fluorinated α-Al2O3(0001) with 10.2×10¹⁴ F/cm², reaction Al(CH3COO)2* + F* → Al vacancy + AlF(CH3COO)2(g) at a top Al atom (originally bonded to 3 F and 3 O), 1.37 nm² cell of a rebuilt version of the surface by HSE06-D3(BJ)//r²SCAN+rVV10 (remark: not checked against measurements; the surface has many rebuilt forms, and lower ones may exist) => ΔE_des of the etch product 6.17 eV
α-AlF3(01-12) at its fivefold-coordinated site, reaction Al(dmae)3* → Al vacancy + Al(dmae)3(g) (dmae = 2-dimethylaminoethoxide) at a top Al atom (originally bonded to 5 F), periodic surface cell, 1.92 nm² in area by rev-vdW-DF2//r²SCAN+rVV10 (remark: not checked against measurements; a state may be metastable; crowded by its periodic images) => ΔE_des of the etch product 5.41 eV
(10-10)-oriented LaCl3 surface, reaction La(DME)* + 3 Cl* → La vacancy + LaCl3(DME)(g) (DME = 1,2-dimethoxyethane) at a top La atom (originally bonded to 8 Cl), periodic surface cell, 1.96 nm² in area by r²SCAN+rVV10 (remark: not checked against measurements) => ΔE_des of the etch product 4.37 eV
SnF4(001), reaction Sn(THF)* + 4 F* → Sn vacancy + SnF4(THF)(g) at a top Sn atom (originally bonded to 6 F), 1.65 nm² cell by rev-vdW-DF2//r²SCAN+rVV10 (remark: not checked against measurements) => ΔE_des of the etch product 3.78 eV
LaF3(0001), reaction La(CF3COO)* + 2 F* → La vacancy + LaF2(CF3COO)(g) at a top La atom (originally bonded to 9 F), 1.33 nm² cell by RPBE//r²SCAN+rVV10 (remark: not checked against measurements) => ΔE_des of the etch product 2.45 eV
(111)-oriented Cu2O with a clean surface, reaction Cu(CF3COO)* + H* (on O) → Cu vacancy holding 1 H + Cu(CF3COO)(g) at a top Cu atom (originally bonded to 1 O), periodic surface cell, 1.24 nm² in area by RPBE//r²SCAN+rVV10 (remark: not checked against measurements; its electronic state is in doubt) => ΔE_des of the etch product 2.32 eV
fluorinated (-111) facet of m-ZrO2 carrying 18.0 F per square nanometre, reaction ZrH2* + 2 F* → Zr vacancy + ZrH2F2(g) at a top Zr atom (originally bonded to 6 F; already out on the surface, 6.4 Å from its lattice site), 1.33 nm² cell of a rebuilt version of the surface by rev-vdW-DF2//r²SCAN+rVV10 (remark: not checked against measurements; includes a rearrangement of the surface; the surface has many rebuilt forms, and lower ones may exist; the surface is metastable, as it has a lower form) => ΔE_des of the etch product 2.53 eV
HfF4(100) with one added HfF4 unit, reaction HfH3* + F* → HfH3F(g) at the added Hf atom (originally bonded to 6 F), 1.52 nm² cell by rev-vdW-DF2//r²SCAN+rVV10 (remark: not checked against measurements) => ΔE_des of the etch product 2.21 eV
(01-12) surface of GaF3 with one extra GaF3 unit, reaction Ga(NMe2)2* + F* → GaF(NMe2)2(g) at the added Ga atom (originally bonded to 6 F), periodic surface cell, 2.01 nm² in area by RPBE//r²SCAN+rVV10 (remark: not checked against measurements; a state may be metastable) => ΔE_des of the etch product 1.34 eV
ZrF4 (amorphous), reaction Zr(NH3)2* + 4 F* → Zr vacancy + ZrF4(NH3)2(g) at a top Zr atom (originally bonded to 6 F), periodic surface cell, 1.39 nm² in area by RPBE//r²SCAN+rVV10 (remark: not checked against measurements; one site of one small amorphous model) => ΔE_des of the etch product 1.64 eV
HfF4 (amorphous), reaction Hf(Me2amd)2* + 2 F* → Hf vacancy + HfF2(Me2amd)2(g) (Me2amd = N,N'-dimethylacetamidinate) at a top Hf atom (originally bonded to 6 F), periodic surface cell, 1.39 nm² in area by ωB97M-V//r²SCAN+rVV10 (remark: not checked against measurements; a state may be metastable; one site of one small amorphous model) => ΔE_des of the etch product 3.61 eV
(10-14) surface of CoCl2 with one extra CoCl2 unit, reaction CoBr* + Cl* → CoClBr(g) at the added Co atom (originally bonded to 4 Cl), periodic surface cell, 1.49 nm² in area by RPBE//r²SCAN+rVV10 (remark: not checked against measurements; its electronic state is in doubt) => ΔE_des of the etch product 0.33 eV